DFT results

formula & space group & system & theory & remark & total energy with respect to the C2/m configuration with 42% unlike-atom pairs [meV atom⁻¹] \\
\hline
Pb3SnS4 & C2/m & C2/m order with 46% unlike pairs & AM05 & doubtful: it includes the strain energy of another functional's geometry & 0.462 \\
In3AlSb4 & C2/c & - & optPBE-vdW & doubtful: it includes the strain energy of another functional's geometry & 2.657 \\
Ag3TeSe4 & Imma & - & mBEEF & doubtful: it includes the strain energy of another functional's geometry & -8.809 \\